Calculated properties

Within RPBE, a pseudomorphic Re film on Ti(0001) (remark: the same calculation in r2SCAN+rVV10 missed its lab check on wetting; the slab's magnetism may be an artefact; a layer relaxed to another structure in this method) is found to have an energy per atom to add monolayer 3 from the unstrained bulk metal of 0.31 eV.
Within r²SCAN+rVV10, a pseudomorphic Rh film on Au(110) (remark: this method missed its lab check on wetting; two layers have merged into one denser, buckled layer) is found to have an energy per atom to add monolayer 3 from the unstrained bulk metal of 0.26 eV.